First-principles data

Q: What does vdW-DF3-opt2 give for AgBrCl (space group P21/m) (-1% uniaxial strain along [010])?
A: The density of states N(E) averaged over approximately E_F ± 0.2 eV is 0.709 states/eV per atom.